YMgPTe [Pnma] by r²SCAN+rVV10 → ΔH_f -1.4 eV/atom
monoclinic NiAs2S4 [C2/m] by r²SCAN+rVV10 → ΔH_f -0.2 eV/atom
monoclinic InYTe3 [Cm] by r²SCAN+rVV10 → ΔH_f -1.0 eV/atom
orthorhombic GaFe4Mn [Cmmm] by PBEsol → ΔH_f 0.0 eV/atom
monoclinic V2AlO4 [Cm] by r²SCAN+U → ΔH_f -2.8 eV/atom
cubic TaAlSrBaO6 [F-43m] by HSE06 → ΔH_f -3.1 eV/atom
monoclinic AgMg3Sb3 [Cm] by r²SCAN+rVV10 → ΔH_f -0.3 eV/atom
monoclinic Mo3Cr3N5 [Cm] by r2SCAN → ΔH_f -0.6 eV/atom
CrB-type molybdenum monoboride by r2SCAN → ΔH_f -0.5 eV/atom; vs experiment: MoB (phase not stated): formation enthalpy = -21 kcal/mol, or -0.455 eV/atom (298 K)
BaCa2LaMnFeNb2O12 [Cc] by r2SCAN → ΔH_f -3.0 eV/atom
orthorhombic VFeMnO5 [Pnma] by r²SCAN+U → ΔH_f -2.1 eV/atom
cubic InMgLa2 [Pm-3m] by r2SCAN → ΔH_f -0.4 eV/atom
hexagonal Al2Mn3VC2 [P6_3/mmc] by PBEsol → ΔH_f -0.3 eV/atom
monoclinic Ni3Zn4Cd2Mg12O21 [Cm] by r²SCAN+U → ΔH_f -2.3 eV/atom
monoclinic HfIn2O5 [P2_1/c] by r2SCAN → ΔH_f -2.5 eV/atom
cubic Fe12Bi11LiK4O38 [F-43m] by r²SCAN+rVV10 → ΔH_f -1.5 eV/atom